Simulation summary

tetragonal MgSO$_4$ in I$\bar{4}$, No. 82 | AFQMC | cohesive energy: 4.661 eV atom⁻¹; vs lab value: MgSO4 (phase not stated): cohesive energy 2708.1 kJ/mol (298 K)
tetragonal KAcSnPbSe$_4$ in I$\bar{4}$m2, No. 119 | r2SCAN | ΔH$_f$: -1.28 eV atom⁻¹
trigonal Ca$_2$SF$_2$ in P$\bar{3}$m1, No. 164, shear strain of +4.5% between the [0001] and [1$\bar{1}$00] directions | vdW-DF2 | lowest q = 0 optical phonon frequency ν$_{opt}$ (minus sign if imaginary): 140.5 cm^-1
monoclinic K$_2$Li$_2$ThO$_4$ in C2/m, No. 12, -1.5% equibiaxial strain in (001) | PBEsol | distance from Li to its farthest first-shell neighbor: 2.096 Å | out-of-plane strain ε$_⊥$ for the (001) orientation: 0.719 %